| Compound | Case | Method | Remark | ¹⁷O quadrupolar coupling constant C_Q [MHz] | Asymmetry parameter of the nuclear quadrupole interaction |
|---|---|---|---|---|---|
| amorphous form of InGaZnO4 | O atom (bonded to 1 Ga and 2 Zn; 3.77 Å from the defect) at an O vacancy (charge +2; the missing O was bonded to 2 In and 1 Zn; nearest metals In at 1.9 Å, In at 2.3 Å, Zn at 2.4 Å, Ga at 3.4 Å and Ga at 3.5 Å) | DFT (r2SCAN) | such values missed their lab check; a learned potential made the glass; includes a lasting rearrangement of the glass | 4.74 | 0.06 |